DFT results

Crystal & Case & Method & Remark & Result \\
\hline
amorphous In-Zn oxide (In:Zn = 1:1) & Zn atom (bonded to 4 O at 1.92 to 2.11 Å), defect-free, quenched sample 1 & r2SCAN & such values missed their lab check; a learned potential made the glass & ⁶⁷Zn C_Q 24.1 MHz; asymmetry parameter η of the electric field gradient tensor 0.39 \\
dication [In(C$_6$H$_{12}$NO$_4$)(H$_2$O)$_3$]²⁺ in water & capped octahedral, singlet, ligand bound by 2 alcohol OH, 1 amine N and 1 carboxyl O, protonated at coordinated alcohol O ×2; ligand, in any protonation state: bicinate & ωB97M-V/SMD//B3LYP-D4 with no outer waters & - & HOMO energy -10.260 eV; lowest unoccupied molecular orbital (LUMO) energy (state may be diffuse) 0.084 eV; continuum-model energy of solvation -982.7 kJ mol⁻¹; μ about the COM 22.40 D \\